DFT results

With PET-OMAD-S (machine-learned potential), we obtain for zinc telluride in P63mc (initial space group P63mc, form 2) a total energy with respect to the P63mc structure (form 1) of 0.580 meV/atom.